With r²SCAN+DMFT at 600 K with a fixed double counting, we obtain for Li4Fe3CoAs4 (space group P-42m) (double counting: fixed, bands: r2scan, kelvin: 600) a magnetic-ion character at the poorer band edge in DMFT, set to 0 if gapless or if a wide band determines the gap of 0.00 %.